compound & symmetry & case & functional & work function φ [eV] \\
\hline
Al1 Si1 Zr1 & Cmcm, #63 & (0 2 1) surface & r²SCAN & 4.07 \\
L12 TaCo3 & Pm-3m & (111) surface & r²SCAN & 4.96 \\
Sr4NiOsO8 & Cmmm & (010) surface & r²SCAN & 2.75 \\
Au1 N1 Ni3 & Cmcm, #63 & (1 3 0) surface, no spin & r²SCAN & 5.03 \\
Mg3GeN & Pm-3m & (210) surface & r²SCAN & 3.92 \\
MnCoGe2 & P21 & (100) surface & r²SCAN & 4.67 \\
TiCoRh2 & P4/mmm & (212) surface & r²SCAN & 4.46 \\
Hg2 Ti1 & I4/mmm, #139 & (1 0 3) surface & r²SCAN & 4.36 \\
La1 Nd1 S2 & R$\bar{3}$m, #166 & (10$\bar{1}$4) surface & r²SCAN & 2.21 \\
Pt2CuSn4 & R-3m & (0001) surface & r²SCAN & 4.05 \\
Au5 Bi2 Sb4 & C2/c, #15 & (1 3 4) surface & r2SCAN+D4 & 4.49 \\
Ga3 Zr1 & I4/mmm, #139 & (1 1 2) surface & r²SCAN & 3.80 \\
Pt2 Re1 & P$\bar{3}$m1, #164 & (01$\bar{1}$1) surface & r2SCAN+rVV10 & 5.46 \\
Au1 Pd8 Zn2 & C2/m, #12 & (0 1 0) surface & r²SCAN & 4.93 \\
Co1 Te3 & P2/m, #10 & (0 0 1) surface, no spin & r2SCAN+rVV10 & 4.98 \\
Au1 Cs2 H2 & P4/mnc, #128 & (0 0 1) surface & r2SCAN+rVV10 & 2.34 \\
C2 Mo1 Zr1 & P6$_{3}$/mmc, #194 & (10$\bar{1}$2) surface & r²SCAN & 4.47 \\
Ru7 Sc1 Ti6 & R$\bar{3}$, #148 & (10$\bar{1}$1) surface & r²SCAN & 3.56 \\
LaNi2 & P63/mmc & (10-12) surface, no spin & r²SCAN & 2.51 \\
Al1 Au2 Hf1 & Fm$\bar{3}$m, #225 & (1 1 1) surface & PBEsol & 4.62 \\
As1 Cu1 Sc2 & Pmmn, #59 & (1 1 1) surface & r²SCAN & 3.85 \\
CoNi7Si8 & P-1 & (20-1) surface, no spin & r²SCAN & 5.01 \\
In1 S1 Sc2 & R$\bar{3}$m, #166 & (10$\bar{1}$4) surface & r²SCAN & 3.41 \\
NaGe & I41/a & (130) surface & r²SCAN & 2.82 \\